Compound, Space group, Case, Method, Result
cubic Rh₂MnO₄, "Fd-3m, No. 227", -, DFT (HSE06), HSE06 starting-point band gap for G0W0 2.72 eV
hexagonal Co₄LaB, "P6/mmm, No. 191", (20-21) slab, DFT (r2SCAN), surface energy per unit area 1.81 J/m²
trigonal ordered MoSe₀.₅S₁.₅, "P3m1, No. 156", -, r2SCAN+rVV10, bulk modulus 56 GPa
orthorhombic Ni₃Sc₂Ge₅, "Cmc2₁, No. 36", "(041) slab, no spin", DFT (r2SCAN), surface energy per unit area 1.08 J/m²
Zr6Co16Si7, Fm-3m, -, "PBEsol+DMFT at 600 K with a fixed double counting, paramagnetic", "charge gap of the paramagnetic DMFT solution 0.0 eV; DMFT mass enhancement 1.43; Sommerfeld coefficient γ per formula unit from DMFT 117.3 mJ/(mol K²); largest instantaneous local magnetic moment along one axis from DMFT 1.42 μB; maximum persistent local moment μ_loc (one Cartesian component, paramagnetic DMFT) 0.30 μB"
tetragonal Al₂SiSe, "I-42d, No. 122", -, hybrid DFT (HSE06), theoretical minimum direct band gap 1.97 eV
orthorhombic Ag₈Se, "Cmmm, No. 65", -, DFT (r2SCAN), heat of formation -0.01 eV per atom
tetragonal Ni₂CoSc₄, "I4/mmm, No. 139", -, DFT (r2SCAN), rigidity modulus 48 GPa; E 122 GPa
trigonal Al₂Fe₃Ge, "P-3m1, No. 164", (10-12) slab, DFT (r2SCAN), WF 4.41 eV
monoclinic Ru₂Mo, "C2/m, No. 12", -, DFT (r2SCAN), cell volume per atom 14.2 Å^3/atom
hexagonal Pb₂Fe₉Ge₇, "P6/mmm, No. 191", -, DFT (r2SCAN), heat of formation 0.10 eV per atom
monoclinic BeTa₂Si, "P2₁/m, No. 11", (100) slab, DFT (r2SCAN), surface energy per unit area 2.81 J/m²
triclinic AlBaSi₅O₂N₇, "P1, No. 1", -, the RPA on formation and cohesion (on r2SCAN's orbitals), cohesive energy E_coh from ACFDT-RPA 5.83 eV per atom; formation energy from exact exchange plus RPA correlation (EXX+RPA) -1.72 eV per atom
orthorhombic TiZr₂N₃, "Immm, No. 71", -, DFT (r2SCAN), rigidity modulus 161.1 GPa; E 402 GPa
C4H12NBr, P4/nmm, -, diffusion Monte Carlo on cohesion (with LDA's fixed nodes), atomisation energy per atom calculated with diffusion QMC 3.90 eV per atom
Cu3GaS4, I-42m, -, hybrid DFT (HSE06), theoretical E_gap 0.00 eV